r2SCAN+rVV10 gives a neutral Mn vacancy in Mg3MnO4 (Cmmm) (32-atom cell, from the pure elements) a defect formation enthalpy ΔH$_f$ of 2.1 eV. PBEsol predicts that a (010)-oriented surface of monoclinic In$_2$Ga$_3$As$_3$Sb$_2$ (Cm, No. 8) (d$_{slab}$ = 6.4 Å) has a CBM depth below vacuum of 4.6 eV. HSE06 gives Ca$_{\mathrm{In}}$ in NaCl-type indium monoselenide (1 out of 16) (remark: doubtful: it includes the strain energy of another functional's geometry) an energy of substitution of -3.1 eV. PET-OMAD-S (machine-learned potential) predicts that Bi3AsTe3 (P21/m) has a volume per atom of 32 A^3/atom.